Q: What does DFT-LDA give for ordered Al₀.₇₅Ga₀.₂₅Sb (P-43m)?
A: The formation energy referenced to the F-43m phases of AlSb and GaSb is 2.643 meV/atom.